The Mo_i defect in 4H-carborundum [P6_3mc] (4H polytype, charge +2, spin 1, about Cs symmetry, nucleus: Mo with 6 C at 2.13 to 2.30 Å and 6 Si at 2.20 to 2.57 Å, part of the defect and with the most spin) was studied in DD-PBE0 on HSE06 geometries (remark: transition-metal guests' couplings missed their lab check; the ground state is unsure; the orbital term is left out, and may be large), where its ⁹⁵Mo Fermi contact coupling equals 48.1 MHz and its molybdenum-95 axial hyperfine coupling b (A∥ = a + 2b) equals -9.60 MHz.